Calculated properties

According to HSE06 hybrid DFT, the LaScF6 (100) surface (space group Fm-3m, #225) (outermost layer F, subsurface LaScF4, from the bulk band edges) has an electron affinity χ of 2.86 eV. At the HSE06 hybrid DFT level, the Bi2O2S (010) surface (space group Pnnm, #58) (outermost layer a half layer of S, subsurface Bi, from the bulk band edges) shows an electron affinity χ of 4.38 eV. According to HSE06 hybrid DFT, the (01-12) surface of TlYTe2 (space group R-3m) (ending in Te over TlY, from the bulk band edges) has an electron affinity χ of 3.93 eV. According to HSE06 hybrid DFT, the AgMg2AlSe4 (001) surface (space group I-42m, #121) (outermost layer a half layer of Mg, subsurface 2 Se, from the bulk band edges) has an electron affinity χ of 4.62 eV.